| Formula | Space group | System | Method | Remark | Result | experimental value |
|---|---|---|---|---|---|---|
| Cu2HgGeSe2S2 | C2 | F on S's site | r2SCAN with HSE06 band edges | - | trap level Et − Ev (1+/0) 0.75 eV; trap depth Ec − Et (1+/0) 0.01 eV; trap level Et − Ev (0/1-) 0.75 eV; trap depth Ec − Et (0/1-) 0.01 eV | - |
| β-Si3N4 | - | Hf_Si–Al_Si complex | r²SCAN | some electrons of Al_Si–Hf_Si(-2) may be the host's own | trap level Et − Ev (1-/2-) 4.57 eV | - |
| hexagonal diamond Si | - | point defect Al_Si | HSE | - | trap level Et − Ev (0/1-) 0.04 eV; trap depth Ec − Et (0/1-) 0.93 eV | Si (Fd-3m): defect level above the valence band = 67 meV, or 0.067 eV (single crystal, for Al, shallow acceptor), defect level above the valence band = 68.5 meV (single crystal, for Al, acceptor) |
| wurtzite BP | - | point defect V_P | r2SCAN with HSE06 band edges | - | trap level Et − Ev (1+/1-) 0.47 eV; trap depth Ec − Et (1+/1-) 1.24 eV; trap level Et − Ev (1-/2-) 1.11 eV; trap depth Ec − Et (1-/2-) 0.60 eV | - |
| CdZn4Te4S | Imm2 | interstitial H | r2SCAN+rVV10 with HSE06 band edges | - | trap level Et − Ev (1+/1-) 1.06 eV; trap depth Ec − Et (1+/1-) 0.95 eV | - |
| Mg2SrS3 | P-3m1, trigonal | point defect H_i | r2SCAN with HSE06 band edges | - | trap level Et − Ev (1+/1-) 2.08 eV; trap depth Ec − Et (1+/1-) 1.45 eV | - |
| 24R-SiC | - | point defect Al_C, site 3a at 0 0 0.24 | r2SCAN with HSE06 band edges | further charges may be stable | trap level Et − Ev (3+/2+) 0.82 eV; trap depth Ec − Et (3+/2+) 1.79 eV; trap level Et − Ev (2+/1+) 0.92 eV; trap depth Ec − Et (2+/1+) 1.69 eV; trap level Et − Ev (1+/0) 1.39 eV; trap depth Ec − Et (1+/0) 1.22 eV | - |
| Cu3N | Pm-3m, cubic | point defect V_Cu | r2SCAN with HSE06 band edges | - | trap level Et − Ev (0/1-) 0.07 eV; trap depth Ec − Et (0/1-) 0.80 eV | - |